{"compound": "α-GaN", "system": "vacancy-fluorine pair (Vac(Ga)–F(i)), total magnetic moment 1 μB for q = +1 and 2 μB for q = 0", "method": "DD-r2SCAN + one-dimensional multiphonon theory with HSE06 coupling", "remark": "the spin is unsure; may be a broken-symmetry spin state; the same atoms are lower as another defect; such values missed their lab check badly, and real capture can be far faster", "direct multiphonon-emission cross section for valence-band hole capture at 300 K, q = 0 [cm²]": 2.4e-17}
{"compound": "alpha-Al2O3", "space_group": "R-3c", "system": "Ga on Al's site next to interstitial H, net spin 0 μB at charge +1 and 1 μB at charge 0, in a metastable form at charge 0", "method": "r2SCAN + one-dimensional multiphonon theory with HSE06 coupling", "remark": "one charge is never the lowest (negative U); from an extrapolated curve; near or past the s-wave limit, so it only shows fast capture; such values missed their lab check badly, and real capture can be far faster", "electron capture cross section by direct multiphonon emission at 300 K for the defect in charge state +1 [cm²]": 4.7e-13}
{"compound": "4H-CSi", "system": "chlorine-hydrogen pair (Cl(C)–H(i)), at the h site of C, total magnetic moment 1 μ_B for q = +1 and 0 μ_B for q = 0, metastable configuration for q = +1", "method": "r2SCAN + one-dimensional multiphonon theory with HSE06 coupling", "remark": "depends on the cell's size; near or past the s-wave limit, so it only shows fast capture; depends on where the coupling is taken; such values missed their lab check badly, and real capture can be far faster", "electron capture cross section by direct multiphonon emission at 300 K for the defect in charge state +1 [cm²]": 3e-13}
{"compound": "ferroelectric orthorhombic HfO2", "system": "carbon at the oxygen position (C(O)), at the O site with 4 Hf neighbors (average distance 2.18 Å), spin moment 0 μB in the +2 charge state and 1 μB in the +1 charge state, with the +1 charge state in a metastable structure", "method": "HISS + one-dimensional multiphonon theory with HSE06 coupling", "remark": "it has rearranged away from the named sites; from an extrapolated curve; near or past the s-wave limit, so it only shows fast capture; such values missed their lab check badly, and real capture can be far faster", "electron capture cross section by direct multiphonon emission at 300 K for the defect in charge state +2 [cm²]": 1.5e-14}